First-principles data

Crystal, Case, Theory, Remark, Result
freestanding (110)-oriented tetragonal HfO2 (P42/nmc) thin film with a thickness of 6 cation layers, "1 O replaced with 1 NH per face per 26 Å² surface unit cell, indices based on a 3.6 × 3.6 × 5.2 Å unit cell", HSE06 on r2SCAN+rVV10 geometries, "not checked against measurements; the film left that phase as it relaxed, and what it became depends on the search; sensitive to the arrangement of H", magnitude of the difference between its faces' vacuum levels 0.00 eV
vacuum-separated ZrO2 (001) slab containing 6 cation layers and constructed from the monoclinic structure (space group P21/c), "2 H2O(ads) per side per cell, cell area 27 Å²", r2SCAN+rVV10, not checked against measurements; sensitive to the arrangement of H, "magnitude of the difference between its faces' vacuum levels 0.01 eV; change in ionisation energy from the bare film (from the bulk band edge, mean of both faces) -1.23 eV"